r2SCAN+rVV10 predicts that an F atom (in ClF2; bonded to Cl; F-Cl 1.71 Å) of reacted ClF3 (split into ClF2 (on O) and F (on Hf)) on fluorinated monoclinic HfO2(001) surface with 7.6 bridging F atoms per nm² (areal coverage of 0.95 per square nanometer) (remark: one of several forms of this termination; the surface is metastable, as it has a lower form; other products may be lower) has a height above the topmost non-hydrogen atom of the adsorbate-free surface of 3.3 angstrom.
r2SCAN+rVV10 gives an O atom (bonded to C; O-C 1.14 Å) of intact adsorbed Ni(CO)4 on clean (010) face of orthorhombic NiSi (Pnma, shortest axis b) (areal coverage of 0.89 per square nanometer) (remark: the thin slab distorts; the surface is metastable, as it has a lower form; partly dissociated, with a bond stretched by over 18%; at best metastable, as a reacted form is lower) a height above the topmost non-hydrogen atom of the adsorbate-free surface of 5.1 angstrom.
r2SCAN+rVV10 predicts that a Cl atom (bonded to W; Cl-W 2.30 Å) of intact adsorbed WOCl4 on Ir(111) surface with a 1/4 ML (2×2) oxygen overlayer in fcc hollow sites (areal coverage of 0.98 per square nanometer) (remark: partly dissociated, with a bond stretched by over 18%; at best metastable, as a reacted form is lower; a bond of the surface opens) has a height above the topmost non-hydrogen atom of the adsorbate-free surface of 3.9 angstrom.
r2SCAN+rVV10 predicts that an I atom (bonded to Hf, and to Zr of the surface; I-Hf 2.93 Å, I-surface Zr 3.20 Å) of intact adsorbed HfI4 on clean monoclinic ZrO2(-111) surface (areal coverage of 0.75 per square nanometer) has a height above the topmost non-hydrogen atom of the adsorbate-free surface of 2.1 angstrom.